Relaxed structures from a DFT study of a Ga vacancy near the interface of SiO2 on GaN(1-100)

They can include metastable forms and reference structures, such as a clean host or a free molecule. Learned potentials proposed many of the starting structures, and made any amorphous part.

A periodic cell (Ga159H8N160O140Si70, charge +1), relaxed in HSE06:
537
Lattice="12.7344 10.3688 0 -12.7344 10.3688 0 -0.7418 0.9081 25.2844" pbc="T T T"
N -1.895 14.996 0.287
N -1.841 4.712 0.417
N 1.418 15.152 0.505
Ga -1.824 2.739 0.58
N 4.583 4.862 0.626
Ga 1.402 8.047 0.603
N -1.886 9.882 0.644
N 1.463 10.047 0.6
N -11.251 10.099 0.599
Ga -1.859 13.069 0.572
N -5.022 15.01 0.625
N 4.553 15.228 0.644
Ga -0.267 16.107 0.587
Ga 1.446 18.517 0.612
Ga 1.415 2.83 0.683
N -5.03 4.624 0.701
N 1.401 4.78 0.672
Ga -1.804 7.929 0.657
Ga -4.993 8.027 0.694
Ga 7.732 8.041 0.691
N 10.852 9.927 0.655
Ga 1.393 13.183 0.685
Ga -1.819 18.374 0.681
Ga -8.163 8.086 0.802
Ga 4.558 8.069 0.803
N -8.107 10.038 0.822
N 4.617 10.031 0.825
Ga -8.123 13.278 0.802
Ga 4.593 13.268 0.809
N -5.039 9.994 0.897
N 7.696 10.011 0.896
Ga -4.989 13.102 0.918
Ga 7.729 13.081 0.943
Ga -0.2 0.283 1.501
Ga -3.397 5.365 1.545
Ga -0.25 5.437 1.475
Ga -0.221 10.576 1.461
Ga -3.4 15.735 1.537
N -0.156 17.782 1.536
N -0.215 2.223 1.565
Ga 6.19 5.436 1.649
Ga 2.98 5.497 1.598
N -3.394 7.316 1.63
N -0.181 7.399 1.596
N -0.232 12.57 1.571
Ga 2.943 15.896 1.575
N -3.38 17.692 1.581
Ga -6.565 5.441 1.651
N -6.572 7.381 1.688
N 2.925 7.441 1.674
N 6.165 7.385 1.681
Ga -3.395 10.577 1.719
Ga 9.335 10.606 1.731
Ga -9.727 10.701 1.694
Ga 2.986 10.663 1.687
N -3.325 12.504 1.712
N 9.407 12.547 1.713
N -9.74 12.641 1.682
N 2.964 12.628 1.683
N 2.929 17.827 1.678
Ga 6.147 10.646 1.835
Ga -6.577 10.664 1.833
N -6.601 12.601 1.826
N 6.107 12.589 1.833
N -3.504 15.092 3.291
N -0.17 20.363 3.349
Ga -0.221 2.836 3.417
N -3.383 4.781 3.419
N -0.227 4.803 3.352
N 2.973 4.836 3.438
Ga -0.205 8.023 3.431
N -0.219 10.03 3.386
Ga -0.249 12.815 3.438
N 2.954 15.191 3.423
Ga -0.208 18.385 3.411
Ga -3.352 2.822 3.519
Ga 2.977 2.881 3.507
Ga 9.402 7.939 3.47
Ga -6.566 8.015 3.524
Ga -3.386 7.969 3.468
Ga 2.955 8.029 3.503
Ga 6.179 8.002 3.523
Ga -9.762 8.079 3.498
N -3.392 9.928 3.525
N 9.348 9.94 3.51
N -9.753 10.017 3.497
N 2.974 9.996 3.496
Ga -3.389 13.236 3.498
Ga 2.971 13.224 3.502
N -6.586 15.192 3.492
N 6.156 15.175 3.49
N -0.377 15.256 3.549
N -6.585 9.96 3.602
N 6.152 9.959 3.606
Ga -6.568 13.25 3.604
Ga 6.157 13.221 3.609
N -1.266 15.534 4.173
Ga -1.785 5.426 4.348
Ga 1.355 5.446 4.341
N -1.764 2.175 4.402
N 1.366 2.227 4.376
Ga -4.957 5.425 4.393
Ga 4.561 5.456 4.399
N -8.189 7.396 4.424
N -4.972 7.369 4.423
N -1.775 7.384 4.391
N 1.357 7.408 4.414
N 4.55 7.404 4.422
N 7.783 7.371 4.403
Ga -11.374 10.642 4.369
Ga -1.819 10.573 4.423
Ga 1.381 10.578 4.398
Ga 7.784 10.592 4.449
Ga 10.971 10.562 4.372
N 1.363 12.577 4.395
N 7.778 12.561 4.444
Ga -4.901 15.792 4.353
Ga 4.586 15.825 4.403
N 1.385 17.787 4.414
N -1.732 17.883 4.367
Ga -8.181 10.643 4.461
Ga -4.972 10.605 4.458
Ga 4.553 10.619 4.46
N -4.958 12.548 4.451
N -8.185 12.591 4.452
N -1.808 12.575 4.466
N 4.531 12.583 4.456
Ga 1.6 15.924 4.523
Ga -1.788 2.826 6.228
Ga 1.371 2.85 6.217
N -4.978 4.789 6.231
N -1.794 4.79 6.197
N 1.375 4.808 6.191
N 4.584 4.807 6.238
Ga -1.778 7.998 6.246
Ga 7.788 7.992 6.241
N -11.365 9.984 6.211
N -1.786 9.956 6.244
N 1.37 9.978 6.23
N 10.96 9.984 6.232
Ga 1.359 13.195 6.246
N -4.904 15.155 6.22
N 1.323 15.158 6.23
N 4.537 15.172 6.237
Ga -1.766 18.38 6.183
Ga -8.187 8.028 6.272
Ga -4.975 8.011 6.264
Ga 1.378 8.013 6.262
Ga 4.563 8.018 6.266
N -8.185 9.976 6.271
N -4.972 9.963 6.279
N 4.551 9.974 6.274
N 7.771 9.953 6.272
Ga -8.17 13.223 6.271
Ga -4.958 13.204 6.264
Ga 4.555 13.211 6.278
Ga 7.771 13.201 6.269
Ga -1.801 13.273 6.305
Ga 1.355 18.41 6.276
Ga -0.211 5.425 7.149
Ga 2.97 5.437 7.137
N -9.775 12.574 7.141
N 2.949 12.568 7.15
Ga -6.528 15.798 7.139
N -3.333 17.708 7.14
N -0.206 2.206 7.152
Ga -3.376 5.416 7.155
N -6.59 7.379 7.167
N -3.37 7.37 7.159
N -0.195 7.38 7.207
N 2.965 7.391 7.2
N 6.17 7.378 7.156
Ga -9.783 10.62 7.162
Ga -6.58 10.613 7.166
Ga -3.374 10.604 7.172
Ga -0.211 10.602 7.172
Ga 2.96 10.607 7.175
Ga 6.165 10.601 7.159
Ga 9.373 10.607 7.153
N -6.562 12.57 7.162
N -3.374 12.567 7.198
N -0.218 12.569 7.169
N 6.163 12.565 7.158
N 9.359 12.567 7.178
Ga -3.3 15.753 7.16
Ga -0.324 15.761 7.175
Ga 2.955 15.81 7.191
Ga 6.164 15.798 7.155
N -0.211 17.717 7.197
N 2.947 17.756 7.2
Ga -0.208 20.989 7.159
Ga -0.219 2.838 8.981
N -3.379 4.783 8.995
N -0.217 4.795 8.99
N 2.96 4.797 8.967
Ga -6.591 8.016 9.009
Ga -3.363 8.012 8.993
Ga 6.155 8.012 8.998
N -9.775 9.972 8.987
N -6.588 9.965 8.983
N -3.38 9.97 8.996
N -0.203 9.965 8.996
N 2.96 9.97 8.995
N 6.151 9.963 8.979
N 9.36 9.961 8.981
Ga -9.77 13.207 8.967
Ga -6.564 13.21 8.992
Ga -3.392 13.199 9.044
Ga -0.222 13.197 9.011
Ga 2.965 13.196 8.983
Ga 6.171 13.204 8.992
Ga 9.349 13.201 9.019
N -3.372 15.145 9.014
N -6.553 15.162 8.98
N -0.216 15.151 9.018
N 2.956 15.156 8.991
N 6.169 15.159 8.988
Ga -3.349 18.371 8.972
N -0.198 20.326 8.984
Ga -0.176 8.013 9.064
Ga 2.964 8.022 9.06
Ga -0.183 18.376 9.054
Ga 2.957 18.399 9.066
N -1.795 2.196 9.935
N 1.373 2.177 9.857
Ga -4.964 5.402 9.934
Ga 4.567 5.439 9.867
Ga 1.376 5.454 9.907
N -4.97 7.356 9.86
N 7.776 7.357 9.85
Ga -11.354 10.579 9.935
Ga -8.182 10.595 9.909
Ga -4.998 10.62 9.881
Ga -1.788 10.602 9.921
Ga 1.384 10.574 9.946
Ga 4.561 10.588 9.91
Ga 7.747 10.616 9.868
Ga 10.95 10.602 9.902
N 1.375 12.54 9.87
N -8.165 12.555 9.862
N 4.572 12.55 9.867
N 7.746 12.575 9.945
Ga -4.964 15.775 9.934
Ga 1.373 15.825 9.924
Ga 4.567 15.807 9.888
Ga -1.802 5.411 9.952
N -8.184 7.388 9.98
N -1.779 7.366 9.952
N 4.561 7.389 9.973
N -4.995 12.575 9.955
N -1.799 12.561 9.953
Ga -1.804 15.775 9.974
N -1.776 17.727 9.951
N 1.407 7.4 10.078
N 1.402 17.767 10.077
Ga 1.379 2.869 11.636
Ga -4.961 8.03 11.647
Ga 7.78 8.031 11.637
Ga 1.382 13.234 11.65
N 1.364 4.832 11.714
N 4.565 4.801 11.67
N -1.784 9.948 11.73
N -8.202 9.955 11.725
N -5.013 9.974 11.675
N 4.538 9.954 11.725
N 7.727 9.975 11.666
N 10.953 9.95 11.717
Ga -8.18 13.213 11.663
Ga 4.56 13.208 11.671
N 1.366 15.197 11.726
N 4.565 15.165 11.682
Ga -1.789 2.844 11.774
N -4.948 4.77 11.789
N -1.827 4.792 11.802
Ga -1.775 8 11.778
Ga 4.582 8.019 11.842
N -11.345 9.93 11.756
N 1.388 9.927 11.764
Ga -5.022 13.199 11.817
Ga -1.791 13.21 11.793
Ga 7.718 13.197 11.809
N -4.947 15.141 11.791
N -1.824 15.158 11.816
Ga -1.773 18.372 11.771
Ga -8.158 8.021 11.851
Ga 1.416 8.008 12.02
Ga 1.414 18.38 12.018
N -9.783 12.595 12.516
N 2.956 12.589 12.521
N -0.16 2.144 12.609
Ga 2.989 5.409 12.649
N -6.483 7.327 12.608
N 6.257 7.329 12.601
N -3.414 7.416 12.646
Ga -3.409 10.576 12.596
Ga 9.331 10.578 12.586
N -3.398 12.509 12.643
N -0.159 12.511 12.62
N 9.342 12.511 12.633
Ga -6.586 15.742 12.647
N -3.41 17.786 12.642
Ga -0.211 5.364 12.748
Ga -6.601 10.541 12.666
Ga -0.199 10.541 12.699
Ga 6.142 10.539 12.661
Ga -9.772 10.614 12.717
Ga 2.967 10.608 12.719
N -6.645 12.505 12.719
N 6.099 12.502 12.721
Ga 6.151 15.74 12.654
Ga 2.989 15.773 12.663
Ga -0.199 20.913 12.687
Ga -3.395 5.435 12.807
Ga -0.21 15.734 12.758
Ga -3.396 15.806 12.807
N -0.239 7.318 12.907
N -0.239 17.688 12.899
N 3.108 7.365 13.1
N 3.103 17.73 13.106
H -3.373 12.782 13.626
H 9.369 12.783 13.616
O 2.884 4.446 14.147
Si 0.041 2.757 14.242
O -0.195 4.334 14.247
Si 6.38 7.96 14.247
O -6.643 9.528 14.183
O 6.104 9.529 14.179
O -3.571 9.765 14.188
O 9.168 9.768 14.18
H -9.845 10.276 14.198
H 2.891 10.272 14.2
Si -9.84 13.231 14.158
Si 2.903 13.22 14.165
O -6.747 14.77 14.172
O 2.893 14.803 14.158
O 5.989 14.767 14.176
Si -3.512 18.545 14.247
Si -6.361 7.96 14.254
Si -3.517 8.172 14.253
O -0.229 9.607 14.268
Si 0.046 13.129 14.251
Si -6.982 13.203 14.323
Si 5.764 13.198 14.328
O -0.173 14.708 14.256
O -0.226 19.978 14.257
Si -0.585 8.07 14.514
Si -0.582 18.442 14.502
O -3.32 5.036 14.585
O -3.296 15.38 14.575
O 1.51 2.302 14.781
O -8.464 12.721 14.813
O 1.515 12.66 14.783
O 4.282 12.709 14.816
O -7.522 7.071 14.941
O 5.218 7.071 14.932
Si 3.643 7.478 14.884
O -4.906 7.598 14.887
O 7.836 7.596 14.88
O -2.129 7.744 14.931
Si 3.636 17.839 14.889
O -2.124 18.116 14.925
O -1.07 1.913 15.051
O -1.085 12.309 15.056
O -6.074 12.516 15.43
O 6.681 12.528 15.44
O -9.049 8.903 15.686
O 3.704 8.91 15.682
O 0.171 17.751 15.741
O 2.857 6.449 15.842
O 0.16 7.383 15.759
O 2.859 16.803 15.847
Si -3.4 15.08 16.148
Si -3.411 4.709 16.154
O -2.413 3.506 16.548
O -4.849 14.495 16.517
O 7.863 14.528 16.542
Si -1.4 2.288 16.582
Si -1.378 12.682 16.596
O -2.361 13.929 16.602
Si -5.481 13.063 16.823
Si 7.236 13.09 16.844
O -4.506 11.838 17.136
O -3.107 5.859 17.244
O 8.195 11.868 17.208
O -3.164 16.277 17.203
O -0.036 2.747 17.293
Si -8.843 9.151 17.291
Si 3.9 9.162 17.288
O 0.019 13.105 17.271
Si 0.096 7.586 17.377
O -1.969 11.412 17.391
O 10.737 11.389 17.376
Si 0.096 17.949 17.358
Si 2.786 6.417 17.472
Si 2.779 16.773 17.477
O 0.399 9.161 17.583
O 2.794 10.29 17.642
O 0.404 19.52 17.573
O -9.94 10.285 17.655
O 1.246 6.588 17.929
O 1.235 16.945 17.922
O -9.12 7.7 17.971
O 3.63 7.709 17.963
O -7.454 9.612 18.007
O 5.283 9.631 18.014
O -6.455 13.314 18.069
O 6.232 13.345 18.066
O 3.417 5.101 18.157
O -1.254 7.287 18.189
Si -3.382 11.436 18.176
Si 9.353 11.464 18.208
O 3.404 15.46 18.172
O -1.265 17.656 18.151
Si -11.299 9.983 18.477
Si 1.441 9.99 18.478
Si -2.618 6.539 18.616
Si -2.637 16.926 18.574
Si 0.415 2.504 18.82
O -3.698 10.012 18.784
O 9.047 10.051 18.845
Si 0.42 12.876 18.815
O -11.94 11.329 19.042
O 1.643 3.454 19.085
O -3.806 7.507 19.118
O 0.814 11.339 19.054
O 1.621 13.843 19.143
O -3.792 17.905 19.126
Si 3.087 4.034 19.338
O -3.335 12.587 19.312
O 9.457 12.623 19.331
O -8.592 13.197 19.404
O 4.123 13.185 19.429
Si 3.08 14.401 19.364
Si -7.013 12.925 19.522
Si 5.71 12.944 19.53
Si -7.11 9.843 19.6
Si 5.627 9.863 19.607
O 1.843 9.02 19.679
O 1.825 19.388 19.689
O -0.754 2.913 19.836
Si -4.182 8.896 19.823
Si 8.554 8.912 19.85
O -6.712 11.385 19.839
O 6.033 11.406 19.845
O -0.801 13.291 19.765
O -2.309 5.613 19.933
O -2.324 15.953 19.856
O -5.793 8.988 20.041
O 6.942 9.002 20.054
Si -2.162 12.749 20.413
Si -2.137 2.408 20.466
O -8.425 9.558 20.525
O 4.316 9.573 20.531
O -6.358 13.774 20.744
O 6.377 13.812 20.734
O 3.072 4.696 20.804
Si -9.828 8.794 20.843
Si 2.916 8.794 20.84
O 3.099 15.066 20.827
O 3.304 7.252 20.93
O 3.284 17.619 20.945
O -1.866 11.281 20.974
O -4.612 15.711 21.049
O 10.839 11.309 21.067
O -4.585 5.355 21.156
O 5.435 5.797 21.227
O -3.308 9.083 21.193
O 9.423 9.078 21.23
Si -3.023 15.438 21.223
O 5.455 16.206 21.237
Si -2.986 5.103 21.321
O -2.691 13.87 21.444
O -2.665 3.524 21.495
Si 3.839 5.888 21.532
Si -6.062 15.16 21.507
Si 6.677 15.178 21.538
Si 3.859 16.27 21.541
O -0.671 8.995 21.77
Si -2.029 9.897 21.784
O -0.679 19.372 21.8
Si -2.041 20.271 21.827
O 2.061 9.183 22.145
O -10.678 9.191 22.152
O -2.464 16.147 22.609
O -2.402 5.782 22.707
Si 0.58 9.306 22.786
Si 0.583 19.695 22.8
O 3.445 5.8 23.113
O -12.436 10.906 23.139
O 0.302 10.89 23.121
O -5.954 15.091 23.132
O 3.466 16.177 23.126
O 6.695 15.07 23.163
O -2.221 10.386 23.307
O 10.492 10.314 23.382
O -4.524 11.046 23.828
O 8.212 11.077 23.822
O -10.102 11.299 23.838
O 2.621 11.293 23.849
O -7.306 11.093 23.887
O 5.422 11.107 23.888
O -4.499 17.122 23.89
O -4.468 6.621 23.962
Si -2.942 16.768 24.014
Si -2.862 6.473 24.105
O -7.113 6.83 24.145
O 5.601 6.844 24.064
O 0.549 8.45 24.152
Si -5.846 16.285 24.203
O 0.555 18.837 24.175
Si -5.839 5.868 24.253
Si -2.987 11.381 24.276
Si 9.747 11.407 24.289
Si -11.629 11.71 24.253
Si 1.087 11.674 24.258
O -2.609 2.591 24.352
O 0.799 2.9 24.358
Si 4.021 6.638 24.357
O -2.287 7.922 24.382
O -2.602 12.934 24.352
O 0.762 13.234 24.376
Si 4.034 17.008 24.376
O -9.265 8.115 24.535
O 3.463 8.116 24.526
H -5.697 8.735 24.465
H 6.987 8.778 24.456
Si -5.872 11.554 24.541
Si 6.857 11.566 24.541
Si -8.698 11.699 24.497
Si 4.025 11.696 24.502
O -8.649 13.29 24.547
O -2.094 18.081 24.49
O -5.773 13.125 24.649
O 4.06 13.29 24.552
O 6.948 13.137 24.66
H 0.984 16.217 24.824
H 0.69 6.025 24.992
